Simulation summary

r2SCAN+rVV10 shifted to the HSE06 gap gives RbMgAsO4·6H2O (space group Pmn21) an E_onset (direct absorption, α = 1/μm) of 7.07 eV, a calculated energy difference ΔE (absorption onset minus band gap) of 0.74 eV, an E_onset (direct absorption, α = 10/μm) of 7.45 eV, an α_direct at λ = 589 nm of 0.00 per μm and a limiting efficiency of a 0.5-micrometre-thick solar cell based on the direct absorption spectrum of 0.0 %.